The (112̄0) surface of CaPuO₄ (R3̄m, No. 166) (7.7 Å thick layer) was studied in PBEsol+U, where its IP equals 4.95 eV.
A nanosheet of Nb₂Sn₃S₆Se₄ (Cm, No. 8) (thickness 1 layer) was studied in HSE06+D3(BJ), where its IP equals 5.77 eV.
A nanosheet of Ga₄TeSeS₂ was studied in DFT-PBEsol (remark: doubtful), where its IP equals 5.57 eV.
Within vdW-DF-cx, a nanosheet of C₂N₂H₅Cl (Cmc2₁, No. 36) (2-layer) (remark: doubtful) is found to have an IP of 7.41 eV.
Within HISS, the (001) surface of Sr₂OPo (P4/nmm, No. 129) (9.5 Å thick layer) is found to have an IP of 4.93 eV.
The (110) surface of Ba2AuSb (Fm-3m) (8.6 Å film) was studied in PBEsol+D3, where its IP equals 3.18 eV.
The (100) surface of CsNaPo (P4/nmm, No. 129) (10.7 Å thick layer) was studied in DFT-r2SCAN, where its IP equals 3.63 eV.
Within HISS, the neutral W_{Mo} defect in a sheet of WMoSe₂Te₂ (supercell size: 36 atoms) is found to have an IP of 5.40 eV.
The (010) surface of ScNbO4 (C2/c) (10.5 Å film) was studied in WC (remark: doubtful: the cells may differ in a second way, such as a distortion that only some of them made, so their differences needn't come from the stated change), where its IP equals 6.43 eV.
The (010) surface of BaAgF5 (P-1) (13.5 Å film) was studied in DFT-PBEsol, where its IP equals 8.30 eV.
The (010) surface of MgHg₂SeTe₂ (Cm, No. 8) (4.5 Å thick layer) was studied in MS0, where its IP equals 5.53 eV.
Within DFT-r2SCAN, the (110) surface of CsPSSe2 (Immm) (11.4 Å film) is found to have an IP of 5.09 eV.
The (112̄0) surface of Ga₄BAs₄Sb (R3m, No. 160) (7.9 Å thick layer) was studied in DFT-PBEsol, where its IP equals 4.89 eV.
The (11-20) surface of CaAuAs (P63mc) (8.8 Å film) was studied in DFT-PBEsol, where its IP equals 4.24 eV.
Within DFT-r2SCAN, the (100) surface of MgTe (P4₂/mnm, No. 136) (3.9 Å thick layer) is found to have an IP of 5.94 eV.
Within N12-SX, the (100) surface of Cd₄ZnTe₅ (I4̄, No. 82) (20.2 Å thick layer) is found to have an IP of 5.44 eV.